DFT results

NiGe<sub>2</sub> (nickel digermanide) (Cmce, orthorhombic), crystal structure from r²SCAN, lattice constants ordered c < b < a | LAK | Sharvin conductance per unit area through the (111) plane: 0.642 ×10¹⁵ S/m²
orthorhombic NiSiTi, r2SCAN-relaxed structure, b < a < c | HSE06 | Sharvin conductance per unit area through the (001) plane: 0.0428 ×10¹⁵ S/m² | Sharvin conductance per unit area through the (100) plane: 0.0432 ×10¹⁵ S/m² | Sharvin conductance per unit area through the (010) plane: 0.0677 ×10¹⁵ S/m² | Sharvin conductance per unit area through the (110) plane: 0.0634 ×10¹⁵ S/m² | Sharvin conductance per unit area through the (101) plane: 0.0417 ×10¹⁵ S/m² | Sharvin conductance per unit area through the (011) plane: 0.0631 ×10¹⁵ S/m²
Lu5Au2Te2 (Cmce), r2SCAN structure, axes b < c < a | LAK (remark: without dispersion, so weakly bound layers or chains may lie too far apart) | Sharvin conductance per unit area through the (111) plane: 0.225 ×10¹⁵ S/m²
CaIn<sub>4</sub>Ir (Pmma, orthorhombic), r2SCAN-optimized geometry with lattice parameters b < c < a | PBEsol | Sharvin conductance per unit area through the (001) plane: 0.210 ×10¹⁵ S/m² | Sharvin conductance per unit area through the (100) plane: 0.215 ×10¹⁵ S/m² | Sharvin conductance per unit area through the (010) plane: 0.309 ×10¹⁵ S/m² | Sharvin conductance per unit area through the (110) plane: 0.295 ×10¹⁵ S/m² | Sharvin conductance per unit area through the (101) plane: 0.223 ×10¹⁵ S/m² | Sharvin conductance per unit area through the (011) plane: 0.296 ×10¹⁵ S/m²
antifluorite diiridium phosphide | PBEsol (remark: not checked against measurements; the lattice has imaginary phonons at 295 K in one or more functionals) | Sharvin conductance per unit area through the (001) plane: 0.802 ×10¹⁵ S/m² | Sharvin conductance per unit area through the (110) plane: 0.828 ×10¹⁵ S/m² | Sharvin conductance per unit area through the (111) plane: 0.848 ×10¹⁵ S/m² | ballistic conductance per area, mean over all planes: 0.824 ×10¹⁵ S/m²
Ge<sub>3</sub>PdSr (I4mm, tetragonal), r2SCAN-relaxed structure | r2SCAN | Sharvin conductance per unit area through the (001) plane: 0.384 ×10¹⁵ S/m² | Sharvin conductance per unit area through the (100) plane: 0.525 ×10¹⁵ S/m² | Sharvin conductance per unit area through the (110) plane: 0.524 ×10¹⁵ S/m² | Sharvin conductance per unit area through the (101) plane: 0.511 ×10¹⁵ S/m² | Sharvin conductance per unit area through the (111) plane: 0.515 ×10¹⁵ S/m²
Ge<sub>2</sub>PbSr<sub>2</sub> (Cmmm, orthorhombic), relaxed using the r2SCAN functional, a the shortest axis and b the longest | r2SCAN | Sharvin conductance per unit area through the (111) plane: 0.344 ×10¹⁵ S/m²
NiP<sub>3</sub>Si<sub>2</sub> (Imm2, orthorhombic), relaxed using the r2SCAN functional, a the shortest axis and b the longest | r2SCAN | Sharvin conductance per unit area through the (111) plane: 0.275 ×10¹⁵ S/m²
InPt<sub>2</sub>Sc (Fm-3m, cubic), r2SCAN-relaxed structure | r2SCAN (remark: the lattice has imaginary phonons at 295 K in one or more functionals) | Sharvin conductance per unit area through the (001) plane: 0.715 ×10¹⁵ S/m² | Sharvin conductance per unit area through the (110) plane: 0.785 ×10¹⁵ S/m² | Sharvin conductance per unit area through the (111) plane: 0.831 ×10¹⁵ S/m²
Ir<sub>2</sub>Si (Pnma, orthorhombic), r2SCAN-relaxed structure, b < a < c | LAK | Sharvin conductance per unit area through the (001) plane: 0.339 ×10¹⁵ S/m² | Sharvin conductance per unit area through the (100) plane: 0.449 ×10¹⁵ S/m² | Sharvin conductance per unit area through the (010) plane: 0.445 ×10¹⁵ S/m² | Sharvin conductance per unit area through the (110) plane: 0.446 ×10¹⁵ S/m² | Sharvin conductance per unit area through the (101) plane: 0.409 ×10¹⁵ S/m² | Sharvin conductance per unit area through the (011) plane: 0.434 ×10¹⁵ S/m²
TaB (Cmcm), r2SCAN structure, axes c < a < b | r2SCAN+SOC | Sharvin conductance per unit area through the (001) plane: 0.485 ×10¹⁵ S/m² | Sharvin conductance per unit area through the (100) plane: 0.383 ×10¹⁵ S/m² | Sharvin conductance per unit area through the (010) plane: 0.478 ×10¹⁵ S/m² | Sharvin conductance per unit area through the (110) plane: 0.399 ×10¹⁵ S/m² | Sharvin conductance per unit area through the (101) plane: 0.426 ×10¹⁵ S/m² | Sharvin conductance per unit area through the (011) plane: 0.487 ×10¹⁵ S/m²
GaSn<sub>3</sub>Zr<sub>5</sub> (P6<sub>3</sub>/mcm, hexagonal), r2SCAN-relaxed structure | HSE06 | Sharvin conductance per unit area through the (0001) plane: 0.456 ×10¹⁵ S/m² | Sharvin conductance per unit area through the (10-10) plane: 0.239 ×10¹⁵ S/m² | Sharvin conductance per unit area through the (11-20) plane: 0.242 ×10¹⁵ S/m² | Sharvin conductance per unit area through the (10-11) plane: 0.403 ×10¹⁵ S/m²
IrLaP (I4<sub>1</sub>md, tetragonal), r2SCAN-relaxed structure | r2SCAN+SOC | Sharvin conductance per unit area through the (001) plane: 0.287 ×10¹⁵ S/m² | Sharvin conductance per unit area through the (100) plane: 0.363 ×10¹⁵ S/m² | Sharvin conductance per unit area through the (110) plane: 0.385 ×10¹⁵ S/m² | Sharvin conductance per unit area through the (101) plane: 0.371 ×10¹⁵ S/m² | Sharvin conductance per unit area through the (111) plane: 0.388 ×10¹⁵ S/m²
Ni2TiSn (Fm-3m), r2SCAN structure | LAK (remark: the lattice has imaginary phonons at 295 K in one or more functionals) | Sharvin conductance per unit area through the (001) plane: 0.544 ×10¹⁵ S/m² | Sharvin conductance per unit area through the (110) plane: 0.560 ×10¹⁵ S/m² | Sharvin conductance per unit area through the (111) plane: 0.583 ×10¹⁵ S/m²
AuCaIn<sub>2</sub> (Cmcm, orthorhombic), relaxed using the r2SCAN functional, a the shortest axis and b the longest | LAK | Sharvin conductance per unit area through the (001) plane: 0.347 ×10¹⁵ S/m² | Sharvin conductance per unit area through the (100) plane: 0.407 ×10¹⁵ S/m² | Sharvin conductance per unit area through the (010) plane: 0.309 ×10¹⁵ S/m² | Sharvin conductance per unit area through the (110) plane: 0.396 ×10¹⁵ S/m² | Sharvin conductance per unit area through the (101) plane: 0.398 ×10¹⁵ S/m² | Sharvin conductance per unit area through the (011) plane: 0.348 ×10¹⁵ S/m²
RhSiTi (Pnma, orthorhombic), r2SCAN-relaxed structure, b < a < c | PBEsol | Sharvin conductance per unit area through the (001) plane: 0.542 ×10¹⁵ S/m² | Sharvin conductance per unit area through the (100) plane: 0.411 ×10¹⁵ S/m² | Sharvin conductance per unit area through the (010) plane: 0.504 ×10¹⁵ S/m² | Sharvin conductance per unit area through the (110) plane: 0.471 ×10¹⁵ S/m² | Sharvin conductance per unit area through the (101) plane: 0.489 ×10¹⁵ S/m² | Sharvin conductance per unit area through the (011) plane: 0.521 ×10¹⁵ S/m²
boron carbide (B<sub>13</sub>C<sub>2</sub>), r2SCAN-relaxed structure | HSE06 | Sharvin conductance per unit area through the (0001) plane: 0.493 ×10¹⁵ S/m² | Sharvin conductance per unit area through the (10-10) plane: 0.341 ×10¹⁵ S/m² | Sharvin conductance per unit area through the (11-20) plane: 0.339 ×10¹⁵ S/m² | Sharvin conductance per unit area through the (10-11) plane: 0.360 ×10¹⁵ S/m²
Hf<sub>9</sub>Ni<sub>11</sub> (I4/m, tetragonal), r2SCAN-relaxed structure | r2SCAN | Sharvin conductance per unit area through the (001) plane: 0.321 ×10¹⁵ S/m² | Sharvin conductance per unit area through the (100) plane: 0.328 ×10¹⁵ S/m² | Sharvin conductance per unit area through the (110) plane: 0.327 ×10¹⁵ S/m² | Sharvin conductance per unit area through the (101) plane: 0.335 ×10¹⁵ S/m² | Sharvin conductance per unit area through the (111) plane: 0.336 ×10¹⁵ S/m²
PtCu3 (Pm-3m), r2SCAN structure | r2SCAN+SOC | Sharvin conductance per unit area through the (001) plane: 0.798 ×10¹⁵ S/m² | Sharvin conductance per unit area through the (110) plane: 0.859 ×10¹⁵ S/m² | Sharvin conductance per unit area through the (111) plane: 0.874 ×10¹⁵ S/m²
Ni<sub>4</sub>SiY (Cmmm, orthorhombic), axes labelled so that a is shorter than b | r2SCAN+SOC (remark: not checked against measurements) | Sharvin conductance per unit area through the (001) plane: 0.678 ×10¹⁵ S/m² | Sharvin conductance per unit area through the (100) plane: 0.578 ×10¹⁵ S/m² | Sharvin conductance per unit area through the (010) plane: 0.727 ×10¹⁵ S/m² | Sharvin conductance per unit area through the (110) plane: 0.609 ×10¹⁵ S/m² | Sharvin conductance per unit area through the (101) plane: 0.643 ×10¹⁵ S/m² | Sharvin conductance per unit area through the (011) plane: 0.715 ×10¹⁵ S/m²
Al<sub>2</sub>Fe<sub>3</sub>Si<sub>4</sub> (Cmcm, orthorhombic), relaxed using the r2SCAN functional, a the shortest axis and b the longest | LAK | Sharvin conductance per unit area through the (111) plane: 0.484 ×10¹⁵ S/m²
LuCd2 (P6/mmm) | TASK (remark: not checked against measurements; the lattice has imaginary phonons at 295 K in one or more functionals) | Sharvin conductance per unit area through the (0001) plane: 0.800 ×10¹⁵ S/m² | Sharvin conductance per unit area through the (10-10) plane: 0.584 ×10¹⁵ S/m² | Sharvin conductance per unit area through the (11-20) plane: 0.602 ×10¹⁵ S/m² | Sharvin conductance per unit area through the (10-11) plane: 0.778 ×10¹⁵ S/m² | ballistic conductance per area, mean over all planes: 0.699 ×10¹⁵ S/m²
L21 AlNi<sub>2</sub>Ta | TASK (remark: not checked against measurements; the lattice has imaginary phonons at 295 K in one or more functionals) | Sharvin conductance per unit area through the (001) plane: 0.588 ×10¹⁵ S/m² | Sharvin conductance per unit area through the (110) plane: 0.625 ×10¹⁵ S/m² | Sharvin conductance per unit area through the (111) plane: 0.659 ×10¹⁵ S/m² | ballistic conductance per area, mean over all planes: 0.629 ×10¹⁵ S/m²
L1₁-ordered CuPt | RPBE (remark: not checked against measurements) | Sharvin conductance per unit area through the (0001) plane: 0.495 ×10¹⁵ S/m² | Sharvin conductance per unit area through the (10-10) plane: 0.971 ×10¹⁵ S/m² | Sharvin conductance per unit area through the (11-20) plane: 1.00 ×10¹⁵ S/m² | Sharvin conductance per unit area through the (10-11) plane: 0.976 ×10¹⁵ S/m² | ballistic conductance per area, mean over all planes: 0.881 ×10¹⁵ S/m²
cubic Laves phase Be<sub>2</sub>Ta, r2SCAN-relaxed structure | HSE06 | Sharvin conductance per unit area through the (001) plane: 0.428 ×10¹⁵ S/m² | Sharvin conductance per unit area through the (110) plane: 0.442 ×10¹⁵ S/m² | Sharvin conductance per unit area through the (111) plane: 0.454 ×10¹⁵ S/m²
Ge<sub>2</sub>LaPd<sub>2</sub> (I4/mmm, tetragonal), r2SCAN-relaxed structure | r2SCAN | Sharvin conductance per unit area through the (001) plane: 0.727 ×10¹⁵ S/m² | Sharvin conductance per unit area through the (100) plane: 0.519 ×10¹⁵ S/m² | Sharvin conductance per unit area through the (110) plane: 0.517 ×10¹⁵ S/m² | Sharvin conductance per unit area through the (101) plane: 0.578 ×10¹⁵ S/m² | Sharvin conductance per unit area through the (111) plane: 0.546 ×10¹⁵ S/m²
Al<sub>2</sub>BaSi<sub>2</sub> (Pnma, orthorhombic), r2SCAN-relaxed structure, b < a < c | HSE06 (remark: its Fermi surface is small, so slight doping could change this greatly) | Sharvin conductance per unit area through the (001) plane: 0.0133 ×10¹⁵ S/m² | Sharvin conductance per unit area through the (100) plane: 0.0212 ×10¹⁵ S/m² | Sharvin conductance per unit area through the (010) plane: 0.0352 ×10¹⁵ S/m² | Sharvin conductance per unit area through the (110) plane: 0.0336 ×10¹⁵ S/m² | Sharvin conductance per unit area through the (101) plane: 0.0188 ×10¹⁵ S/m² | Sharvin conductance per unit area through the (011) plane: 0.0333 ×10¹⁵ S/m²
CaIn<sub>4</sub>Rh (Pmma, orthorhombic), r2SCAN-optimized geometry with lattice parameters b < c < a | r2SCAN+SOC | Sharvin conductance per unit area through the (111) plane: 0.289 ×10¹⁵ S/m²
YPt2Sn (P63/mmc), r2SCAN structure | PBEsol | Sharvin conductance per unit area through the (0001) plane: 0.363 ×10¹⁵ S/m² | Sharvin conductance per unit area through the (10-10) plane: 0.589 ×10¹⁵ S/m² | Sharvin conductance per unit area through the (11-20) plane: 0.571 ×10¹⁵ S/m² | Sharvin conductance per unit area through the (10-11) plane: 0.562 ×10¹⁵ S/m²
La<sub>2</sub>Ni<sub>2</sub>Zn (Immm, orthorhombic), r2SCAN-relaxed structure, a < b < c | PBEsol | Sharvin conductance per unit area through the (111) plane: 0.520 ×10¹⁵ S/m²
GaZr (I4<sub>1</sub>/amd, tetragonal), r2SCAN-relaxed structure | PBEsol | Sharvin conductance per unit area through the (001) plane: 0.224 ×10¹⁵ S/m² | Sharvin conductance per unit area through the (100) plane: 0.457 ×10¹⁵ S/m² | Sharvin conductance per unit area through the (110) plane: 0.432 ×10¹⁵ S/m² | Sharvin conductance per unit area through the (101) plane: 0.451 ×10¹⁵ S/m² | Sharvin conductance per unit area through the (111) plane: 0.430 ×10¹⁵ S/m²
ZrB<sub>12</sub> (zirconium dodecaboride) (Fm-3m, cubic), r2SCAN-relaxed structure | r2SCAN+SOC | Sharvin conductance per unit area through the (001) plane: 0.505 ×10¹⁵ S/m² | Sharvin conductance per unit area through the (110) plane: 0.578 ×10¹⁵ S/m² | Sharvin conductance per unit area through the (111) plane: 0.598 ×10¹⁵ S/m²